{"compound": "Cd3HgZn2Se6", "space_group": "Cm, No. 8", "system": "neutral V_Se defect (next to 2 Cd and 2 Zn), 36-atom cell, chemical potentials of the pure elements", "method": "PET-OMat-S+D3(BJ) (machine-learned potential)", "defect formation enthalpy ΔHf [eV]": 2.61}
{"compound": "Ba3WO5Cl2", "space_group": "P2_1/m, No. 11", "system": "neutral Cu_i defect, supercell size: 44 atoms", "method": "r²SCAN0", "calculated widest band gap in the vicinity of the Fermi level [eV]": 3.341, "calculated E_LUMO − E_HOMO [eV]": 2.607, "total magnetic moment per cell [μ_B]": 1, "largest local magnetic moment (spin contribution) [μ_B]": 0.422}
{"compound": "VAu3(1 0 0)", "space_group": "P4/nmm, No. 129", "system": "6.2 Å thick layer", "method": "r2SCAN", "surface formation energy [J/m^2]": 1.21}
{"compound": "Ca2CuF8", "space_group": "C2/m, No. 12", "method": "PBEsol", "remark": "without LO-TO splitting", "top zone-centre optical mode [cm-1]": 684}
{"compound": "YNi2CuGa4", "space_group": "R-3m, No. 166", "method": "PBEsol", "lowest zone-center optical phonon frequency (negative if imaginary) [cm-1]": 81.80}
{"compound": "BaPdP", "space_group": "P-6m2, No. 187", "system": "neutral Ba_Pd defect, supercell size: 24 atoms", "method": "r2SCAN", "average outward displacement of the defect's nearest neighbors [angstrom]": 0.372, "maximum host-atom displacement [angstrom]": 0.372}
{"compound": "BaFeSi3(1 0 0)", "space_group": "I4mm, No. 107", "system": "8.5 Å thick layer", "method": "HISS", "electronic density of states near the Fermi level (within about 0.2 eV) [states/eV per atom]": 0.158, "electron spin polarization in an energy window around EF [%]": 27.52, "largest local magnetic moment (spin contribution) [μ_B]": 2.793}
{"compound": "Au5SiSb", "space_group": "P4/mmm, No. 123", "system": "neutral V_Sb defect, supercell size: 28 atoms", "method": "HSE06", "electronic density of states near the Fermi level (within about 0.4 eV) [states/eV per atom]": 0.269}
{"compound": "ordered MgAcGeI0.75Br0.25", "space_group": "Pm, No. 6", "method": "B3PW91", "remark": "doubtful: it includes the strain energy of another functional's geometry", "alloy formation enthalpy from the R-3m parent compounds MgAcGeBr and MgAcGeI [meV atom⁻¹]": 0.235}
{"compound": "CaCu2Al2(1 0 0)", "space_group": "P4/nmm, No. 129", "system": "4.1 Å thick layer", "method": "PBEsol", "E_vac − EF [eV]": 3.59}
{"compound": "B2 ruthenium monosilicide", "system": "Pb_Si defect, substitution level 1/16", "method": "mBEEF", "electronic density of states near the Fermi level (within about 0.4 eV) [states/eV per atom]": 0.160}
{"compound": "ordered Sn0.5Ge0.5C", "space_group": "Amm2, No. 38", "method": "PET-OMat-S (machine-learned potential)", "volume [A^3/atom]": 20.0}